Calculated properties

When the reaction H2(g) + Br* → H* + HBr(g) (exchange with a surface group; the two bonds swap partners) at a surface Si atom on Si(001)-2x1:Br (2.36 nm² surface cell) is calculated with transition-state theory on ωB97M-V//r2SCAN+rVV10 with a CCSD(T) cluster correction (remark: not checked against measurements), the log10 of the number of barrier crossings per second per free site from the gas at 1 Torr, 400 °C is -12.2, the log10 of the number of barrier crossings per second per free site from the gas at 1 Torr, 600 °C is -8.5, the log10 of the number of barrier crossings per second per free site from the gas at 1 Torr, 800 °C is -6.1 and the log10 of the number of barrier crossings per second per free site from the gas at 1 Torr, 1000 °C is -4.5. When the etch step (*O)2SiF2 + PF3(g) → (*O)SiF3 + *OPF2 (PF3 breaking the Si-O back bond) on hydroxylated α-quartz SiO2(0001) (9.7 geminal silanols/nm²) (1.44 nm² surface cell) is calculated with transition-state theory on HSE06-D3(BJ)//r2SCAN+rVV10 with a CCSD(T) cluster correction (remark: r2SCAN+rVV10 missed its lab check on barriers), the decadic logarithm of the barrier-crossing frequency per vacant site in s⁻¹ from the gas at 1 Torr and 25 °C is -54.0, the decadic logarithm of the barrier-crossing frequency per vacant site in s⁻¹ from the gas at 1 Torr and 250 °C is -30.7, the decadic logarithm of the barrier-crossing frequency per vacant site in s⁻¹ from the gas at 1 Torr and 600 °C is -18.0, the log10 of the rate constant in s⁻¹ for reaction from the adsorbed state at 25 °C is -46.4 and the log10 of the rate constant in s⁻¹ for reaction from the adsorbed state at 250 °C is -21.9.